Computed values

| Formula | Symmetry | System | Method | Remark | Result | experiment |
|---|---|---|---|---|---|---|
| SrCu3 | R-3m | - | r²SCAN+rVV10 | - | average DOS within approximately ±0.4 eV of the Fermi level 0.377 states/eV per atom | - |
| (110) Ga2V2O7 surface | C2/m, no. 12 | t_film = 9.7 Å | r²SCAN+rVV10 | - | calculated band gap E_g 0.25 eV | - |
| Ti4Nb4Mo7Pb | Immm, no. 71 | two dopants in close proximity | GGA-PBEsol | doubtful | pair binding energy (negative = bound) -0.064 eV | - |
| Ca3WO6 | R-3, no. 148 | vanadium substituting for W (site 1 of 2), 1 in every 4 substituted | SCAN+rVV10 | - | cell spin magnetic moment 1 μB; highest spin moment of any atom 0.139 μB | - |
| tetragonal Zn2TiO4 | - | - | GGA-PBEsol | - | formation energy -2.17 eV/atom | formation enthalpy -1649.8 kJ/mol (tetragonal, 298 K) |
| WSTe | R3m | sheet, 4 layers | MGGAC | - | effective mass of electrons 0.68 m0 | - |
| CsSiTe3 | Cc, no. 9 | P substituting for Si (PSi) (site 1 of 2), 1 in every 8 substituted | LDA | - | calculated max. energy gap near E_F 0.325 eV; calculated energy gap between occupied and unoccupied states 0.000 eV | - |
| MgCu2SiS2Se2 | Fmm2 | - | GGA-PBEsol | - | hole effective mass (harmonic mean over directions) 0.466 m0 | - |
| Zr3Sb4 | I4/mmm, no. 139 | - | GGA-PBEsol | - | bulk modulus B_0 85 GPa | - |
| Rh2Co3 | R-3m, no. 166 | - | SevenNet-l3i5 (machine-learned potential) | - | formation energy 0.08 eV/atom | - |
| Ba2CuO4 | Fmmm, no. 69 | - | r²SCAN | - | average DOS within approximately ±0.4 eV of the Fermi level 0.568 states/eV per atom | - |
| Ti2GaN | - | (11-20)-cut slab, ~9 Å thick, indexed on the ordered crystal's axes | HSEsol | doubtful: this k-mesh is coarse for a metal | work function 3.18 eV | - |
| Mg2Cd3STe4 | Cm, no. 8 | - | GGA-PBEsol | - | lowest optical phonon frequency at Γ (imaginary shown as negative) 33.33 1/cm | - |
| NaCdAs | F-43m | (110) surface, 9.2 Å film | GGA-PBEsol | - | calculated lowest direct bandgap 0.263 eV | - |
| ZrNb3N4 | P-6m2, no. 187 | P substituting for N (PN) (next to 6 Nb), 1 in every 16 substituted | r²SCAN | - | substitution energy E_sub 3.35 eV | - |
| (110) Ir2O2F3 surface | C2/c, no. 15 | t_film = 8.7 Å | r²SCAN | - | work function 5.74 eV | - |